First-principles data

Y3HfSb4 in P2/c by r2SCAN+rVV10 => V_zz at the Hf nucleus 1.57 ×10²¹ V/m², Hf quadrupolar asymmetry parameter η_Q 0.07, magnitude of the Hf quadrupole coupling constant 128 MHz, highest zero-field quadrupole resonance frequency of the Hf nuclei 27.4 MHz
CrV5O12 in C2 by r2SCAN+U => V_zz at the Cr nucleus -4.55 ×10²¹ V/m², Cr quadrupolar asymmetry parameter η_Q 0.27, magnitude of the Cr quadrupole coupling constant 16.5 MHz, highest zero-field quadrupole resonance frequency of the Cr nuclei 8.35 MHz
Sc6AsSe3 in P21/m by DFT-r2SCAN => V_zz at the As nucleus -6.65 ×10²¹ V/m², As quadrupolar asymmetry parameter η_Q 0.67, magnitude of the As quadrupole coupling constant 50.0 MHz, highest zero-field quadrupole resonance frequency of the As nuclei 26.8 MHz
ScAl(BO3)2 in R-3 by DFT-r2SCAN => V_zz at the O nucleus -6.70 ×10²¹ V/m², O quadrupolar asymmetry parameter η_Q 0.75, magnitude of the O quadrupole coupling constant 4.15 MHz, highest zero-field quadrupole resonance frequency of the O nuclei 1.14 MHz
Nb14WPd in Cmmm by DFT-r2SCAN => V_zz at the W nucleus 28.6 ×10²¹ V/m², W quadrupolar asymmetry parameter η_Q 0.16, V_zz at the Pd nucleus -2.86 ×10²¹ V/m², Pd quadrupolar asymmetry parameter η_Q 0.72, magnitude of the Pd quadrupole coupling constant 45.7 MHz, highest zero-field quadrupole resonance frequency of the Pd nuclei 12.7 MHz
Ti4Ni3Ga in R-3m by DFT-r2SCAN => V_zz at the Ga nucleus -1.61 ×10²¹ V/m², Ga quadrupolar asymmetry parameter η_Q 0.00, magnitude of the Ga quadrupole coupling constant 6.65 MHz, highest zero-field quadrupole resonance frequency of the Ga nuclei 3.33 MHz
Mg3Zr2TiN6 in C2/m by DFT-r2SCAN => V_zz at the Zr nucleus 2.12 ×10²¹ V/m², Zr quadrupolar asymmetry parameter η_Q 0.20, magnitude of the Zr quadrupole coupling constant 9.02 MHz, highest zero-field quadrupole resonance frequency of the Zr nuclei 2.69 MHz, V_zz at the Ti nucleus -1.45 ×10²¹ V/m², Ti quadrupolar asymmetry parameter η_Q 0.59
CaPd5Bi2 in I4/mmm by DFT-r2SCAN => V_zz at the Ca nucleus 1.38 ×10²¹ V/m², Ca quadrupolar asymmetry parameter η_Q 0.00, magnitude of the Ca quadrupole coupling constant 1.36 MHz, highest zero-field quadrupole resonance frequency of the Ca nuclei 0.292 MHz, V_zz at the Bi nucleus -31.2 ×10²¹ V/m², Bi quadrupolar asymmetry parameter η_Q 0.00